We ran transition-state theory on r²SCAN+rVV10 on the reaction [C6H5S]* + Ru(EtCp)2 → EtCp* + [C6H5S]Ru(EtCp) (Ru(EtCp)2 = bis(ethylcyclopentadienyl)ruthenium) at a full inhibitor layer of benzenethiol (bound by PhSH → C6H5S* + ½ H2; 5.4 per nm²) on bare Cu(111) slab (1.48 nm² cell, gas at 10 Pa) (remark: not checked against measurements; a surface atom is drawn up, over an unknown barrier; an inhibitor lifts off the surface, over an unknown barrier; an unconfirmed saddle; with estimated vibrations) and found that its log10 of the prefactor of the reaction from the adsorbed state in s⁻¹ at 250 °C is 13.9 and its log10 k_fwd (k_fwd in s⁻¹, adsorbed reactant) at 250 °C is -17.6.
When the reaction MoCl5 → MoCl4* + Cl* at a full inhibitor layer of butanethiol (bound by BuSH + OH* → C4H9S* + H2O; 3.1 per nm²), less one molecule per cell, on amorphous Ta2O5 with 4.7 OH per nm² (1.27 nm² cell, gas at 10 Pa) is calculated with transition-state theory on r²SCAN+rVV10 (remark: not checked against measurements; from a constrained structure, not a true saddle; one patch of a glass that a learned potential made; the constraint may raise the top; the slab has a lower form; the top lies beyond the product, and no barrier on the way was located; with estimated vibrations), the log10 of the prefactor of the reaction from the adsorbed state in s⁻¹ at 400 °C is 13.5.